First-principles data

r²SCAN+SOC run on Al5HfIr (space group P4/mmm, no. 123), titanium on the hafnium site, 1 in 4 finished: energy of substitution = 0.17 eV
r²SCAN+rVV10 run on BaCu2O2 (space group I41/amd), Y substituting for Ba, 1 in 6 finished: energy of substitution = -0.05 eV
DFT (PBEsol) run on CaNi4O8 (space group R-3m, no. 166), nitrogen on the oxygen site (site 1 of 2), 1 in 16 finished: energy of substitution = 2.67 eV
PET-MAD-S 1.6 (machine-learned potential) run on Ni4UZn (space group F-43m, no. 216), lutetium on the uranium site, 1 in 4 finished: energy of substitution = -0.59 eV
SevenNet-0+D3(BJ) (machine-learned potential) run on CdHgTe2 (space group Pm, no. 6), indium on the mercury site (site 1 of 3), 1 in 6 finished: energy of substitution = -0.40 eV
DFT (PBEsol) run on ferroelectric RbH2PO4 (space group Fdd2), F substituting for O (next to 1 H and 1 P), 1 in 16 finished: energy of substitution = 2.97 eV
DFT (PBEsol) run on B2 MnPd (space group Pm-3m), Sn substituting for Pd, 1 in 16 (remark: not the ground state; doubtful) finished: energy of substitution = 0.53 eV
DFT (PBEsol) run on Al5CuZr2 (space group Pbam, no. 55), tantalum on the zirconium site, 1 in 8 finished: energy of substitution = 1.09 eV
DFT (PBEsol) run on Cs2PbGeBr6 (space group I4/mmm), Cl substituting for Br, 1 in 18 finished: energy of substitution = -0.22 eV
DFT (PBEsol) run on chalcopyrite AgAlSe2 (space group I-42d, no. 122), palladium on the silver site, 1 in 10 finished: energy of substitution = 0.77 eV
hybrid DFT (HSE06) run on 2H-BaNiO3, beryllium on the oxygen site, 1 in 18 (remark: doubtful: it includes the strain energy of another functional's geometry) finished: energy of substitution = -0.90 eV
r²SCAN+D3(BJ)-ATM run on Cd2S3SeZn2 (space group Amm2, no. 38), phosphorus on the sulfur site (site 2 of 2), 1 in 12 finished: energy of substitution = 2.63 eV
TM run on PdPt2Zn3Zr3 (space group P31m, no. 157), aluminum on the zinc site, 1 in 9 (remark: doubtful: it includes the strain energy of another functional's geometry) finished: energy of substitution = -0.65 eV
PET-OMat-S (machine-learned potential) run on Ag3AlCa2Sn4 (space group C222, no. 21), zinc on the tin site (site 3 of 3), 1 in 12 finished: energy of substitution = 0.24 eV
MACE-MPA-0 (machine-learned potential) run on Ti5Si3 (space group P63/mcm), Cd substituting for Ti (15-fold site), 1 in 20 finished: energy of substitution = 1.79 eV
PET-OMAD-S (machine-learned potential) run on NbPd9Al2 (space group P4/mmm), Au substituting for Pd (site 2 of 4), 1 in 36 finished: energy of substitution = 0.15 eV
r²SCAN+rVV10 run on HP-clinoenstatite MgO3Si, arsenic on the silicon site, 1 in 8 (remark: doubtful: it includes the strain energy of another functional's geometry) finished: energy of substitution = 6.72 eV
r²SCAN+rVV10 run on BaFeLa2S5 (space group I4/mcm, no. 140), aluminum on the iron site, 1 in 4 (remark: doubtful: it includes the strain energy of another functional's geometry) finished: energy of substitution = -1.55 eV
optPBE-vdW run on Ge3Si (space group Pmma, no. 51), carbon on the germanium site (site 1 of 3), 1 in 24 (remark: doubtful: it includes the strain energy of another functional's geometry) finished: energy of substitution = 2.15 eV
DFT (PBEsol) run on BiLa2O2 (space group I4/mmm, no. 139), hafnium on the bismuth site, 1 in 5 finished: energy of substitution = 3.62 eV
r²SCAN-L run on rutile VO2 (space group P42/mnm), Rh substituting for V, 1 in 8 (remark: doubtful: it includes the strain energy of another functional's geometry) finished: energy of substitution = 4.43 eV
PET-OMAD-S (machine-learned potential) run on Au2SbSn2 (space group Cmc21, no. 36), lead on the tin site (next to 3 Au and 1 Sb), 1 in 12 finished: energy of substitution = 0.29 eV
r²SCAN+SOC run on Hf4S3Se4Te (space group P3m1), Zr substituting for Hf (site 2 of 4), 1 in 12 (remark: doubtful: it includes the strain energy of another functional's geometry) finished: energy of substitution = -0.05 eV
DFT (PBEsol) run on anti-Th3P4-type Sb3Y4, indium on the antimony site, 1 in 12 finished: energy of substitution = 1.47 eV